monoclinic Co₄Mn₂MoP₄W (Pm, #6); GGA-PBE (remark: doubtful: it includes the strain energy of another functional's geometry); energy of mixing from WMnCo2P2 and MoMnCo2P2 in the Pmn21 structure: -0.615 meV/atom